First-principles data

We ran DD-PBE0 on HSE06 geometries on Ti on Hf's site next to a vacancy of O in monoclinic HfO2 (space group P21/c) (charge 0, spin 1, on the O site with 3 Hf at a mean 2.08 Å, about C1 symmetry, nucleus: O with 4 Hf at 2.12 to 2.32 Å, 4.33 Å from the atom with the most spin) and found that its isotropic hyperfine interaction with the oxygen-17 nucleus is -5.45 MHz, its anisotropic part b of the ¹⁷O hyperfine interaction (A∥ = a_iso + 2b) is -1.89 MHz, its oxygen-17 quadrupole coupling constant (QCC) is -0.89 MHz and its net unpaired spin inside the atomic Voronoi polyhedron is 0.060 electrons.

We ran DD-PBE0 on HSE06 geometries on the P_Si–Ge_Si pair in low quartz (silica) (charge 0, spin 1/2, about C1 symmetry, nucleus: O with 1 Si at 1.60 Å and 1 Ge at 1.78 Å, 1.78 Å from the atom with the most spin, the higher in isotropic coupling's size of 2 such) (remark: this charge is never the stable one) and found that its isotropic hyperfine interaction with the oxygen-17 nucleus is -76.0 MHz, its anisotropic part b of the ¹⁷O hyperfine interaction (A∥ = a_iso + 2b) is -5.51 MHz, its oxygen-17 quadrupole coupling constant (QCC) is -6.39 MHz and its net unpaired spin inside the atomic Voronoi polyhedron is 0.037 electrons.